First-principles data

We ran r2SCAN with HSE06 band edges on antimony incorporated on the indium sublattice ($\mathrm{Sb_{In}}$) in ordered In$_{0.25}$Al$_{0.75}$P (space group P-43m) (atomically ordered alloy, growth limit most favourable to defect formation, antimony and indium chemical potentials of 0 and -0.76 eV, respectively, measured from the elements) (remark: the defect may not keep this charge in a larger cell; not checked against measurements) and found that its ΔE$_f$(q = -2) with the Fermi energy at the VBM is 7.04 eV.
We ran r2SCAN on an O atom (bonded to 1 Ga and 2 Zn; 3.87 Å from the defect) at interstitial H (charge -1; as a hydroxyl; nearest metals Ga at 2.4 Å, Zn at 2.5 Å, Zn at 2.5 Å, Ga at 2.8 Å and Ga at 3.0 Å) in a-GaZnO (Ga:Zn = 1:1) (remark: such values missed their lab check; a learned potential made the glass; metals trap two of the electrons) and found that its ¹⁷O quadrupolar coupling constant C_Q is 5.37 MHz and its asymmetry η$_Q$ of the quadrupole coupling tensor is 0.38.
We ran HSE06 on interstitial nitrogen complexed with interstitial nitrogen ($\mathrm{N_{i}}$–$\mathrm{N_{i}}$) in AlN (charge +1, spin 1/2, about C1 symmetry, nucleus: N with 1 N at 1.39 Å and 3 Al at 1.88 to 1.97 Å, 2.38 Å from the atom with the most spin) and found that its principal component of A(¹⁴N) with the smallest absolute value is 0.36 MHz, its intermediate-magnitude principal value of the ¹⁴N hyperfine tensor is 0.48 MHz, its principal ¹⁴N hyperfine coupling constant of largest magnitude is 10.8 MHz and its core-polarization contribution to the ¹⁴N isotropic hyperfine coupling constant is -2.63 MHz.
We ran HSEsol on calcium incorporated on the yttrium sublattice complexed with hafnium incorporated on the yttrium sublattice ($\mathrm{Ca_{Y}}$–$\mathrm{Hf_{Y}}$) in cubic Y$_2$O$_3$ (space group Ia-3) (most stable geometry for each charge state) (remark: not checked against measurements) and found that its E(0/-) - E$_{VBM}$ is 5.46 eV, its pressure coefficient of the (0/-1) charge transition level with respect to the valence band edge is 19 meV/GPa and its shift per unit pressure of the (0/-1) trap depth measured from the conduction band edge, E$_C$ − E$_T$ is 8 meV/GPa.
We ran r2SCAN on carbon incorporated on the oxygen sublattice complexed with gallium incorporated on the hafnium sublattice ($\mathrm{C_{O}}$–$\mathrm{Ga_{Hf}}$) in ordered Hf$_{0.5}$Zr$_{0.5}$O$_2$ (space group Pc) (polar orthorhombic phase, Hf and Zr in alternate (001) planes, charge +3, at a 3-fold site of O, C1 symmetry, local vibrational mode: the 3rd highest of 4) (remark: the structure may be metastable in r2SCAN) and found that its KE(defect C)/KE(mode) is 0.62, its fractional contribution to the kinetic energy of the mode from one oxygen atom located 1.43 Å from the defect carbon is 0.15, its fractional contribution to the kinetic energy of the mode from one oxygen atom located 1.44 Å from the defect carbon is 0.08 and its fractional contribution to the kinetic energy of the mode from one oxygen atom located 1.40 Å from the defect carbon is 0.07.
We ran ωB97X-D3(BJ) on vapor-phase SiF2 insertion into a bond of RuCl2(CO)3 producing Ru(SiClF2)Cl(CO)3 and found that its product Ru-Cl distance for the bond that was broken is 3.56 angstrom, its BO_Mayer(Ru–Cl) of the broken bond in the product is 0.05, its new Ru–Si bond length in the product is 2.27 angstrom, its Mayer bond order of the new Ru-Si bond in the product is 1.08, its new Si–Cl bond length in the product is 2.03 angstrom and its Mayer bond order of the new Si-Cl bond in the product is 1.22.
We ran rev-vdW-DF2//r2SCAN+rVV10 on WF$_6$ on Ge(111) whose top Ge atoms each carry one Cl (molecular adsorption, coverage 0.80 nm⁻²) (remark: not checked against measurements) and found that its adsorbate binding energy E$_b$ (more negative = stronger binding) is -0.17 eV.
We ran LDA on a ZrSSe/GaSe van der Waals bilayer in AbbA CaB stacking, upper ZrSSe layer with Se facing GaSe, S facing vacuum and Zr in between (anion positions in capital letters, lowest plane first, strained to remove the lattice mismatch) (remark: not checked against measurements) and found that its stacking energy relative to AbbA BcA is 21.18 meV per unit cell, its spacing of the atomic planes bounding the van der Waals gap is 3.046 angstrom, its electrostatic potential of the top vacuum region relative to the bottom one is 70.9 mV, its wavenumber of the rigid-layer shear mode is 12.4 cm^-1 and its rigid-layer LBM frequency is 30.2 cm^-1.
We ran PBEsol on monolayer CuScP$_2$Se$_6$ in the CuInP$_2$S$_6$ structure (P↑, relaxed from a polar initial configuration) (remark: the same calculation in r2SCAN+rVV10 missed its lab check; another form is lower than the polar one) and found that its upward off-centering of the mobile cation from the layer center is 1.139 angstrom.
We ran HSE06 on Sc/W co-substituted HfO$_2$ (monoclinic, P21/c) with cation fractions of 12.5% and 6.25%, respectively (fully relaxed, single Hf$_{26}$Sc$_4$W$_2$O$_{64}$ SQS) (remark: not checked against measurements) and found that its orientationally averaged ε$_∞$ is 4.37.
When Ga impurity in MoN (space group Pnma) (rich limits from the elemental reference phases or the onset of spontaneous vacancy formation, neglecting secondary compound phases) is calculated with optB86b-vdW on r2SCAN geometries (remark: the same calculation in r2SCAN missed its lab check; the perfect host can distort, which makes this less sure; this route is in doubt), the equilibrium activation energy Q for diffusion via Mo vacancies in the Mo-rich limit, measured from its lowest-energy site is 3.78 eV and the activation energy for Mo-vacancy-mediated diffusion at equilibrium under N-rich conditions, referenced to the most stable site is 2.71 eV.
We ran PBEsol (partly with r2SCAN force constants) + T-matrix on interstitial nickel ($\mathrm{Ni_{i}}$) in β-Ga$_2$O$_3$ (defect charge +2, spin magnetic moment 2 μ$_B$) (remark: not checked against measurements; the defect's scattering is probably a little low; a charged defect's resonance can depend on the cell's size; leaves out scattering by the defect's spin or reorientation) and found that its lowest phonon scattering resonance frequency (sharp or broad) from phase-shift analysis is 2.5 THz.
When the Si dangling bond with one back bond each to Ge, O and Si near the SiO$_2$/Si$_{0.5}$Ge$_{0.5}$(001) interface (Si$_{0.5}$Ge$_{0.5}$ strained to Si) (0.7 Å into the Si0.5Ge0.5 from interface 2, total charge 0, reaction: Si-H + H′2 → Si-H′ + HH′) is calculated with RPBE (remark: one path at one site in one model; the reactants have a lower arrangement; the same calculation in HSE06 missed its lab check), the E$_a$,fwd is 1.48 eV.
When Si on La's site next to a vacancy of O in hexagonal La2O3 (space group P-3m1) (charge +3, at a 4-fold site of O, 6-fold site of O and a 4-fold site of O, C1 symmetry, local vibrational mode: the 2nd highest of 4) is calculated with HSE06 at r2SCAN's lattice (remark: its lab check passed, but had no case like this), the vibrational frequency in the harmonic approximation is 833 cm^-1.
We ran r2SCAN+rVV10 on the reaction SiH4(g) + Cl* → SiH3* + HCl(g) (exchange with a surface group; the two bonds swap partners) at a surface Sn atom next to Ge on Cl-terminated Ge(001)-(2×1) (surface supercell of 2.56 nm²) and found that its zero-point energy correction to the activation energy from the adsorbed state is -0.09 eV, its difference in zero-point energy between the transition state and the separated reactants is -0.04 eV, its zero-point energy correction to the adsorption energy before reaction is 0.05 eV and its zero-point correction to ΔE$_{rxn}$, from the separated reactants to the separated products is -0.01 eV.
We ran HSE06 ΔSCF on r2SCAN+rVV10 geometries on a surface Zn atom (bonded to 3 O, and to F of the adsorbate; level with the adsorbate-free surface's top heavy atom) beside intact adsorbed MoF6 on clean wurtzite ZnO(10-10) (areal coverage of 0.75 per square nanometer) (remark: its lab check passed, but had no case like this; its calibration, in a metal, may not carry over; at best metastable, as a reacted form is lower; a bond of the surface opens) and found that its binding energy E$_b$ of the zinc 2p3/2 level with respect to the vacuum level of the surface without adsorbates (calibrated to one measured line) is 1027.01 eV.
When Au on Si's site next to Se on Si's site in diamond cubic Si (space group Fd-3m) (charge +1, spin 1, about C3v symmetry, nucleus: Se with 3 Si at 2.42 to 2.43 Å and 1 Au at 2.74 Å, part of the defect, 2.74 Å from the atom with the most spin) is calculated with PBEsol on HSE06 geometries (remark: the ground state is unsure; the isotropic part lacks core polarization; in a test radical the isotropic part was over 25% off the all-electron value), the Fermi contact hyperfine parameter a of ⁷⁷Se is -10.1 MHz and the anisotropic ⁷⁷Se hyperfine coupling constant b (A∥ = a + 2b) is -2.07 MHz.
We ran r2SCAN-D4//ωB97X-D3(BJ) on the gas-phase dissociative electron attachment e⁻ + La(SiMe3)Cl2 → LaCl2⁻ + SiMe3 (remark: not checked against measurements) and found that its E$_{th}$ (thermochemical, 0 K) is 0.94 eV.
We ran harmonic transition-state theory on RPBE//rev-vdW-DF2 on the splitting of surface-bound MoCl$_5$ into adsorbed MoCl$_4$ and one chlorine adatom on the silicon-terminated (112) face of tetragonal MoSi$_2$ precovered with 5.6 iodine atoms per square nanometer (A = 1.24 nm²) (remark: the surface itself rearranges; the layer rearranges into a higher form than its reference, and a lower one may exist; the search may have missed a lower arrangement of the layer; any barrier to entering the layer is left out) and found that its decadic logarithm of the reactive sticking coefficient at 300 °C in the absence of blocking by the layer is -24.3.
When silicon incorporated on the aluminum sublattice ($\mathrm{Si_{Al}}$) in RhAl (space group Pm-3m) (rich limits from the elemental reference phases or the onset of spontaneous vacancy formation, neglecting secondary compound phases) is calculated with optB86b-vdW on r2SCAN geometries (remark: not checked against measurements), the dissolution energy of Si from bulk Si (Rh-rich) is -0.98 eV and the dissolution energy of Si from bulk Si (Al-rich) is 0.75 eV.
We ran PBEsol on HSE06 geometries on interstitial H (charge 0; spin moment 1 μB; 0.1 Å into the 4H-SiC from the interface; nearest its centre are H at 0.0 Å, C at 1.1 Å and O at 2.3 Å) in a stack of SiO$_2$ layer on the 4H-SiC(1-100) surface (remark: atoms' shifts narrowly missed their lab check; one small model of the interface) and found that its change in initial-state O 1s binding energy caused by the defect at one atom 2.9 Å from its centre is 0.12 eV, its change in initial-state Si 2p binding energy caused by the defect at one atom 3.0 Å from its centre is 0.01 eV, its change in initial-state O 1s binding energy caused by the defect at one atom 3.1 Å from its centre is 0.07 eV, its change in initial-state Si 2p binding energy caused by the defect at one atom 3.2 Å from its centre is -0.02 eV, its defect-induced initial-state C 1s binding-energy shift for one atom 3.2 Å from the defect center (lower-valued of 2 site types at that distance) is -0.06 eV and its defect-induced C 1s core-level binding energy shift (initial-state approximation, single atom at 3.2 Å from the defect centre, higher-valued of 2 groups there) is 0.11 eV.
We ran r2SCAN on an In atom (bonded to 5 O; 3.16 Å from the defect) at interstitial H (charge -1; as H on metal; nearest metals Zn at 1.7 Å, In at 1.9 Å, Zn at 2.6 Å, In at 3.2 Å and In at 3.3 Å) in amorphous In-Ga-Zn-O (In:Ga:Zn = 5:1:3) (remark: such values missed their lab check, which had only other elements; a learned potential made the glass; usually not the lowest form at this charge; includes a lasting rearrangement of the glass) and found that its ¹¹⁵In quadrupolar coupling constant C_Q is -243 MHz and its asymmetry η$_Q$ of the quadrupole coupling tensor is 0.82.
We ran ωB97X-D3(BJ) on the gas-phase protolysis Ru(dmpd)2 + N2H4 → Ru(NH2NH)(dmpd) + Hdmpd (Hdmpd: 2,4-dimethyl-1,3-pentadiene, dmpd: 2,4-dimethylpentadienyl) and found that its first reactant's reacting Ru–C bond length is 2.15 angstrom, its Mayer bond order of the reacting Ru-C bond in the first reactant is 2.79, its Hirshfeld atomic charge on ruthenium in reactant 1 is 0.38 e, its H–N bond length (reacting bond, second reactant) is 1.02 angstrom and its Mayer bond order of the reacting H-N bond in the second reactant is 0.99.
When a neutral 180° domain wall in monolayer NbOCl$_2$ of the NbOI$_2$ type (at +4% strain along the metal-oxygen chain axis with the other axis held, started within a pair of chains, two walls per 4 cells) is calculated with LDA (remark: not checked against measurements; the wall may be at a saddle, and functionals differ widely), the DW energy E$_{DW}$ (negative if the striped state is preferred) is 1.58 meV/Å, the maximum-slope wall width between rows is 2.9 angstrom and the peak polar displacement between the walls normalised to that of the uniformly polarised layer is 1.